Calculated properties

Compound & Space group & Method & Result \\
\hline
Ba3MgO9Pa2 & P-3m1 & r2SCAN shifted to the HSE06 gap + spin-orbit coupling & n(E ⊥ c) at 589 nm 1.97; refractive index n in the crystallographic c direction at λ = 589 nm 1.99 \\
AgF6Re & R-3 & r2SCAN shifted to the HSE06 gap & n(E ⊥ c) at 589 nm 1.07; refractive index n in the crystallographic c direction at λ = 589 nm 1.06 \\
Br2K4O & I4/mmm & r2SCAN+rVV10 shifted to the HSE06 gap & n(E ⊥ c) at 589 nm 1.66; refractive index n in the crystallographic c direction at λ = 589 nm 1.67 \\
K3ErBi2Te6 & C2/m & r2SCAN+rVV10 shifted to the HSE06 gap & refractive index at 589 nm normal to the ab plane 3.17; refractive index at 589 nm for light polarized along a 4.01; index of refraction along b at a wavelength of 589 nm 4.01 \\